We ran transition-state theory on optB88-vdW//r2SCAN+rVV10 (no better than guessing on published processes) on the initial uptake of MoO2Br2 with no inhibitor on clean Mo(110) vs. AlN(0001) with 75% of the top-layer Al atoms capped by NH2 and the other 25% by NH3 (10 Pa precursor partial pressure) (remark: r2SCAN+rVV10 missed its lab check on sticking probabilities; first steps on ideal surfaces, not a film's selectivity; this approach missed its lab check on selectivity; uptake on Mo(110) may be too high) and found that its log10 of the uptake rate ratio of Mo(110) to AlN at 250 °C is 3.9, its log10 of the uptake rate ratio of Mo(110) to AlN at 400 °C is 4.1 and its log10 of the uptake rate ratio of Mo(110) to AlN at 550 °C is 4.2.